Formula, Symmetry, System, Theory, Smallest gallium–arsenic separation at maximum stress between atoms that were neighbours at zero strain [Å], d_max(Ga–As) at peak stress over pairs that are neighbors at zero strain [Å]
GaAs, "F-43m, #216", "under (111)[-1-12] shear, all other stress components relaxed", DFT-r2SCAN, 2.4, 2.60